Bi5SbSeTe8, 2D form, isotropic in-plane strain of +2%
functional: HSE06@PBE
computed band gap Eg: 0.97 eV